DFT results

With DFT (LDA), we obtain for BaAgPb₃ (space group I4mm) an E_form of -0.33 eV/atom.